DFT results

Crystal & Symmetry & Case & Method & Remark & Substitution energy E_sub [eV] \\
\hline
GeSiCSn & Cm & Al substituting for Ge (site 1 of 3), 1 in 6 & mBEEF & doubtful: it includes the strain energy of another functional's geometry & 0.76 \\